CdZn3Se4 in P-4m2, +1.5% biaxial strain in the (110) plane, other dimensions held; Stillinger-Weber (force field); energy relative to the unstrained cell: 4.609 meV/atom; mean in-plane stress, positive in tension: 2.031 GPa
orthorhombic TiGaSi in Cmcm; r2SCAN; density of states within about 0.2 eV of the Fermi level: 0.487 states/eV per atom